{"formula": "ordered Cs₀.₇₅Li₀.₂₅I", "sg": "#63", "xc": "r²SCAN+rVV10", "electrons per atom (filled shells, Cs 5p)": 6.0, "band centre from the valence band top (filled shells, Cs 5p) [eV]": -7.02, "electrons per atom (filled shells, I 5p)": 5.7, "band centre from the valence band top (filled shells, I 5p) [eV]": -0.59}
{"formula": "TlCdF3", "sg": "R3c", "xc": "r2SCAN meta-GGA", "electrons per atom (filled shells, Tl 6s)": 1.9, "band centre from the valence band top (filled shells, Tl 6s) [eV]": -1.85, "electrons per atom (filled shells, Tl 6p)": 0.4, "band centre from the valence band top (filled shells, Tl 6p) [eV]": -2.48, "electrons per atom (filled shells, Cd 4d)": 9.9, "band centre from the valence band top (filled shells, Cd 4d) [eV]": -5.33}
{"formula": "Tl6ICl5", "sg": "C2/m", "xc": "r²SCAN+rVV10", "electrons per atom (filled shells, Tl 6s)": 1.9, "band centre from the valence band top (filled shells, Tl 6s) [eV]": -3.81, "electrons per atom (filled shells, Tl 6p)": 0.8, "electrons per atom (filled shells, I 5p)": 5.2, "band centre from the valence band top (filled shells, I 5p) [eV]": -1.55, "electrons per atom (filled shells, Cl 3p)": 5.4}
{"formula": "Hg6TiP4Cl7", "sg": "Pa-3", "xc": "r2SCAN meta-GGA", "electrons per atom (filled shells, Hg 5d)": 9.9, "band centre from the valence band top (filled shells, Hg 5d) [eV]": -7.46, "electrons per atom (filled shells, Ti 3d)": 2.5, "electrons per atom (filled shells, P 3p)": 3.8, "electrons per atom (filled shells, Cl 3p)": 5.6, "band centre from the valence band top (filled shells, Cl 3p) [eV]": -3.74}
{"formula": "IrPr₂K₂O₇", "sg": "#167", "xc": "r2SCAN meta-GGA", "electrons per atom (filled shells, K 3p)": 6.0, "band centre from the valence band top (filled shells, K 3p) [eV]": -12.18, "electrons per atom (filled shells, Pr 5d)": 1.2, "band centre from the valence band top (filled shells, Pr 5d) [eV]": -2.27, "electrons per atom (filled shells, Ir 5d)": 6.0, "band centre from the valence band top (filled shells, Ir 5d) [eV]": -4.90}
{"formula": "Al₃NiSc", "sg": "#11", "xc": "r2SCAN meta-GGA", "electrons per atom (filled shells, Sc 3d)": 1.9, "band centre from the Fermi level (filled shells, Sc 3d) [eV]": -1.70, "electrons per atom (filled shells, Ni 3d)": 8.9, "band centre from the Fermi level (filled shells, Ni 3d) [eV]": -2.50, "electrons per atom (filled shells, Al 3p)": 2.3, "band centre from the Fermi level (filled shells, Al 3p) [eV]": -3.52}
{"formula": "AgCoLa", "sg": "#12", "xc": "r2SCAN meta-GGA", "electrons per atom (filled shells, Ag 4d)": 9.7, "band centre from the Fermi level (filled shells, Ag 4d) [eV]": -5.11}
{"formula": "FeHP2O7", "sg": "P21/c", "xc": "r²SCAN+U", "electrons per atom (filled shells, O 2p)": 5.1, "band centre from the valence band top (filled shells, O 2p) [eV]": -2.99}